Formula, Space group, System, Theory, Remark, Result
β-Si3N4(0001) with 6.0 NH2 and 6.0 NH per nm², -, "band of the N-H stretch of hydrogen-bonded NH2 bonded to Si (the higher in wavenumber of 2 such; one mode per cell) at the reacting site before the step N-Hf(NH2)(NMe2)2* + NH3 → N-Hf(NH2)2(NMe2)* + HNMe2 (earlier: Hf(NMe2)4 binds at N-H and loses NMe2 as HNMe2, then NH3 replaces the grafted group's NMe2 with NH2, releasing HNMe2), 1.5 nm² cell", GGA-PBEsol, "not checked against measurements; rough, from few k-points", per-cell infrared absorption intensity summed over x and y in the surface plane 380 km/mol
c-BN, -, "hydrogen in an interstitial position, charge 0, C3v symmetry, local vibrational mode: the only one, mainly a stretch of N-H", r²SCAN, "rough, as the stretch pulls hard on its neighbours", harmonic frequency ω 2741 1/cm; harmonic frequency calculated in the 96-atom host supercell with one k-point 2800 1/cm; harmonic LVM frequency ω after D-for-H substitution at the defect 1981 1/cm; harmonic frequency ω with nitrogen-15 substituted for one nitrogen-14 atom at a distance of 1.06 Å from the defect's hydrogen 2738 1/cm
cubic ZnTe, No. 216, bismuth replacing tellurium, HSE, "spin-orbit coupling matters here, and is left out; not checked against measurements", (+1/0) donor level above the valence band 0.14 eV; (+1/0) donor level below the conduction band 2.19 eV; (0/-1) acceptor level above the valence band 0.56 eV; (0/-1) acceptor level below the conduction band 1.76 eV
"In-Ga-Zn oxide (amorphous, 1:3:6 metal atomic ratio)", -, nearest metal to an H on metal at an O vacancy holding one H (charge -1; with two electrons trapped on metals), r²SCAN ΔSCF, "not checked against measurements; a learned potential made the glass; without the cell's charged background, about 0.2 eV higher per unit of positive charge; some sites may ionize in a larger cell; some sites include a lasting rearrangement of the glass; most sites are probably less stable than at charge +1", "Zn 2p ⟨ΔE_b⟩ over 16 Zn sites (zero at the mean Zn binding energy of the film without defects) 0.10 eV; lower end of the range of Zn 2p binding-energy shifts ΔE_b at 16 Zn sites (zero at the Zn mean of the film without defects) -0.31 eV; shift in Zn 2p core-electron binding energy (ΔCEBE) from the Zn average of the film without defects, maximum of 16 zinc sites 0.46 eV"
monolayer HfSe2 on a polar monolayer of α-In2Se3-type Al2Se3, -, "1×1 on 1×1 cells, the polar layer strained to fit, the polar layer's dipole away from HfSe2, which lies on its sixfold side", optB86b-vdW, not checked against measurements, calculated VBM–CBM gap 0.46 eV
first intermediate in the aqueous cleavage of the Al-N bond of Al(OH)2(H2O)-NHAl(OH)2(H2O) (a cluster model of AlN) by oxalic acid, -, "3 further explicit waters, etchant at 1 mol/L, a path on which the metal first binds the new group; at this point: with the bond whole and a new group other than water on the metal", B3LYP-D4/C-PCM, -, length of the Al–N bond to the leaving group 1.981 Å
cluster of 6 Bi atoms on a single layer of 1T-SnS2, -, "most stable configuration found, no reaction with the surface", r²SCAN+rVV10, this method missed its lab check; the intact adatom is only metastable, "E_b/n relative to isolated adatoms (positive = attractive) 1.48 eV; adatom detachment energy (one atom, final state an isolated adatom) 1.30 eV"
amorphous SiBCN network in which 8% of the atoms are hydrogen (simulation cell Si28B24N54C8H10), -, "reaction B-N + CH3OH → B-OCH3 + H-N of one molecule with one B-N bond, cleaving one typical 1.51 Å bond, attacked B center with 2 N and 1 C ligands, leaving N linked to 1 B and 2 Si, angles to the bond at the leaving atom 124° and 140°", rev-vdW-DF2 on r²SCAN+rVV10 geometries, the same calculation in r2SCAN+rVV10 missed its lab check on reaction energies; the glass is a bond-switching model; this glass's gap and easiest reactions may be those of defects; the attacked bond doesn't fully break, overall reaction energy from the free gas molecule and guest-free glass to the product (negative if downhill) 0.19 eV
aniline adsorbed on bare amorphous HfO2, -, "molecular adsorption, coverage 0.84 nm⁻²", r²SCAN+rVV10, "one small patch, and a learned potential made the glass", adsorbate net charge from Bader analysis 0.09 e; vacuum level shift ΔE_vac due to adsorption -0.58 eV
Sb segregant at the coincidence interface between Mo(110) and β-Si3N4(0001), -, "solute coverage 1 atom per 1.05 nm², 15:2 coincidence cell, 19.5° rotation, Si3N4 strained 3.6% and 1.5%", r²SCAN, "this method missed its lab check; an idealized interface, with no sites tried inside the Si3N4; the fracture surfaces are metastable; the parted face has a broken bond, near which the guest sits; includes a transfer of charge that parted faces wouldn't have", "ΔW_sep per solute atom (Rice-Wang), solute on the Si3N4 fracture surface, negative for embrittlement -1.33 eV; areal change in work of separation caused by the solute (negative if embrittling), solute on the Si3N4 fracture surface -0.20 J m⁻²"
Be-doped antipolar orthorhombic Pbca ZrO2 with 3.12% Be on the cation sites and 1.56% charge-compensating O vacancies on the O sites, -, "polar-phase (111) in-plane lattice, ε_∥ = -2%, this phase in its lowest-energy epitaxial orientation, single quasirandom Zr31BeO63 supercell", r²SCAN+rVV10, -, CN_eff(Be) 3.0; mean Be bond length 1.572 Å; CN_eff(Zr) 6.7; mean Zr bond length 2.135 Å; CN_eff(O) 3.3; mean O bond length 2.106 Å
the aqueous cleavage of the Si-O bond of Si(OH)F2-OSi(OH)3 (a cluster model of SiO2) by HF with H3PO4, -, "3 further explicit waters, etchant at 1 mol/L, its parts already together, associative path", ωB97M-V/C-PCM//B3LYP-D4, this method missed its lab check, Gibbs energy of activation at 25 °C taken as the largest increase from the reactants or any preceding minimum 51.3 kJ mol⁻¹; log10(k_Eyring/s⁻¹) per bond at 25 °C with 1 mol/L pre-associated etchant 3.8
wurtzite GaN, -, "beryllium in an interstitial position neighboring magnesium replacing gallium, charge +1, Cs symmetry, local vibrational mode: the highest of 8", RPBE at r²SCAN's lattice, -, harmonic frequency ω 862 1/cm
Si dangling bond bonded to two C atoms and one N atom near the interface between nitrided SiO2 and 4H-SiC(11-20), -, "0.6 Å into the 4H-SiC from interface 1, total charge 0, reaction: Si-H + NH3 → Si-NH2 + H2", r²SCAN + transition-state theory with a kT/h prefactor, one path at one site in one model; the bonds that change differ from those named; not checked against measurements, "lg(k_f/s⁻¹), ZPE-corrected, at 125 °C 2.0; lg(k_f/s⁻¹), ZPE-corrected, at 400 °C 6.7; base-10 logarithm of the reverse rate constant (s⁻¹) including zero-point energy at 125 °C -9.0; base-10 logarithm of the reverse rate constant (s⁻¹) including zero-point energy at 400 °C 0.2"
Ge on Si's site near the interface of SiO2 on Si0.75Ge0.25(001) strained to Si, -, "layer: amorphous SiO2, distance from interface 1: 3.0 Å, bonded atoms: 4 O", TASK, one site in one model; shallow levels aren't counted, stable charge state for E_F from E_V to E_C in Si0.75Ge0.25 0.00 e
amorphous oxide of In and Zn in the atomic ratio 1:3, -, "O atom (bonded to 4 Zn; 3.71 Å from the defect) at interstitial H (charge -1; as H on metal; nearest metals Zn at 1.6 Å, Zn at 2.4 Å, Zn at 2.4 Å, Zn at 2.7 Å and Zn at 3.2 Å)", LAK on r²SCAN geometries, such values missed their lab check; a learned potential made the glass; usually not the lowest form at this charge; includes a lasting rearrangement of the glass, ¹⁷O QCC (C_Q) -2.05 MHz
anatase TiO2, No. 141, hafnium replacing titanium, HSE, a further charge may be stable, only thermodynamically stable charge state 0.00 e
Zn on Al's site near the interface of amorphous Al2O3 on amorphous InGaZn4O7, -, "0.1 Å into the amorphous Al2O3 from interface 2, at a site bonded to 4 O, Fermi level at the VBM of amorphous InGaZn4O7, against hcp Zn and fcc Al", HSE, one site in one model; a hybrid's energy for a metal is a doubtful reference; not checked against measurements, "ΔE_f, charge state 0 6.36 eV; ΔE_f, charge state -1 7.18 eV"
HfZrO4, No. 7, "scandium replacing hafnium, total magnetic moment 1 μB for q = 0 and 0 μB for q = -1", r²SCAN, the same atoms are lower as another defect; from an extrapolated curve; such values missed their lab check, "Franck–Condon energy E_FC in final charge state 0, from the ground-state geometry of initial charge state -1 0.77 eV; Huang-Rhys parameter for charge state 0, from the relaxed geometry of charge state -1 22"
gas-phase ligand exchange between WBr5 and SiCl4 to form WBr4Cl and SiBrCl3, -, -, r²SCAN-D4//ωB97X-D3(BJ), not checked against measurements; strong spin-orbit coupling is left out, heat of reaction ΔH at 298 K 6.6 kJ mol⁻¹
the reaction Si2H6* → 2 SiH3* on Si-terminated TaSi2(10-12) precovered with 11.8 Si per nm², -, 1.53 nm² cell, rev-vdW-DF2, not checked against measurements, "reaction energy E_rxn, non-interacting separate adsorbates -1.29 eV"
amorphous oxide of In and Zn in the atomic ratio 2:1, -, "O atom (bonded to 1 In and 2 Zn; 1.99 Å from the defect) at interstitial H (charge +1; as a hydroxyl; nearest metals Zn at 2.4 Å, Zn at 2.6 Å, In at 2.7 Å, In at 2.9 Å and In at 2.9 Å)", r²SCAN, such values missed their lab check; a learned potential made the glass, ¹⁷O QCC (C_Q) -4.83 MHz; asymmetry parameter η of the electric field gradient tensor 0.66
amorphous SrTiO3, -, "reaction Ti-O + NH3 → Ti-NH2 + H-O of one molecule with one Ti-O bond, at one 1.98 Å bond picked for a low transition state and for a low product, with the attacked Ti bonded to 5 O, and the leaving O to 3 Ti and 1 Sr at angles of 96°, 107° and 156° to the bond", r²SCAN on r²SCAN+rVV10 geometries, not checked against measurements; a learned potential made the glass; other bonds change too; the search is unsure in glasses with a metal, pre-reactive complex energy relative to the separated reactants (free molecule and empty glass) 0.25 eV
C–SiH2 bond scission in cyclo[C(CH3)(SiH2)CHCHCHCH]* giving (MeCp)* + SiH2* on Si-terminated ZrSi2(021) (lattice axes c < a < b), -, -, RPBE//rev-vdW-DF2, not checked against measurements, "reaction energy E_rxn, non-interacting separate adsorbates -0.52 eV"
"bare InP(110) following bromine adsorption, 5.4 × 10¹⁴ cm⁻² Br added", -, "removal of one surface atom as InBr(g), surface area of 1.47 nm² per cell", RPBE//r²SCAN+rVV10, "not checked against measurements; a rebuilt layer, which a real surface needn't reach; an upper bound", "lowest removal energy found among the sites, with any ligands supplied by the surface 1.19 eV"
amorphous Ga-Zn oxide (Ga:Zn = 1:2), -, "O atom (bonded to 1 Ga and 3 Zn at 1.92 to 2.03 Å), defect-free, quenched sample 5", r²SCAN with semicore states, such values missed their lab check; a learned potential made the glass, ¹⁷O QCC (C_Q) 1.81 MHz
"In-Ga-Zn oxide (amorphous, 1:4:1 metal atomic ratio)", -, "In atom (bonded to 6 O; 3.61 Å from the defect) at an O vacancy with one H 3.1 Å away (charge -1; as H on metal; the missing O was bonded to 3 Ga; the metals nearest to the vacant site are Ga at 1.6 Å, Ga at 2.3 Å, Ga at 2.6 Å, Ga at 3.0 Å and Zn at 3.2 Å)", r²SCAN, "not checked against measurements; a learned potential made the glass; it may ionize in a larger cell; metals trap two of the electrons, and in HSE06 such forms are almost never as stable as charge +1; includes a lasting rearrangement of the glass; without the cell's charged background, about 0.2 eV higher per unit of positive charge; with the core hole its sign may differ", "In 1s BE shift (initial state only) vs. mean In BE of the defect-free film -0.13 eV; In 1s BE shift (initial state only, same atom, defective minus pristine) 0.01 eV"
"*H2O2 → *OOH + *H on CO*-precovered Ir(111), 7.8 CO* nm⁻²", -, in-plane cell area 1.03 nm², harmonic transition-state theory on rev-vdW-DF2, "this method missed its lab check on clean surfaces' barriers; the layer rearranges into a higher form than its reference, and a lower one may exist; an adsorbed state may be short-lived", "lg(k_rev/s⁻¹) at 300 °C, site-normalised, unit coverages 9.9"
(001)-oriented polar orthorhombic HfO2 (space group Pca2_1) between short-circuited hafnium-terminated HfN(111) electrodes, -, "d = 8 cation planes, B1-phase HfN strained to be commensurate with the film, one domain, abrupt junctions, P referred to the cubic fluorite parent phase", r²SCAN+rVV10, this method missed its lab check; the electrode is strained by up to 5.8%; includes any change in the interface's bonding, ferroelectric modulation of the electron barrier height (polarisation away from minus towards the electrode) -0.73 eV; effective charge-screening length l_eff -0.052 Å
amorphous oxide of In and Zn in the atomic ratio 1:5, -, "O atom (of a hydroxyl; neighbours Zn at 1.99 Å (which has 5 O), Zn at 2.03 Å (4 O), In at 2.57 Å (4 O); H at 0.994 Å; 0.99 Å from the defect) at interstitial H (charge -1; as a hydroxyl; nearest metals Zn at 2.4 Å, Zn at 2.4 Å, Zn at 2.7 Å, Zn at 2.7 Å and Zn at 3.0 Å)", LAK on r²SCAN geometries, "such values missed their lab check; a learned potential made the glass; it may ionize in a larger cell; metals trap two of the electrons, and in HSE06 such forms are almost never as stable as charge +1; includes a lasting rearrangement of the glass; the sign means little, as η is near 1", ¹⁷O QCC (C_Q) -4.21 MHz; asymmetry parameter η of the electric field gradient tensor 0.82
"Hf0.5Zr0.5O2, tetragonal, S.G. P42/nmc, N on 3.12% of anion sites, compensating O vacancies on 1.56% of O sites", -, "polar-phase (001) in-plane lattice, ε_∥ = -2%, this phase in its lowest-energy epitaxial orientation, single quasirandom Hf16Zr16O61N2 supercell", GGA-PBEsol, the same calculation in r2SCAN+rVV10 missed its lab check, ΔE vs. polar Pca21 film 19.3 meV per formula unit
gas-phase dissociative electron attachment e⁻ + BPhCl2 → BCl2⁻ + Ph, -, -, PBE0-D3(BJ)//ωB97X-D3(BJ), not checked against measurements, thermochemical threshold at 0 K 3.80 eV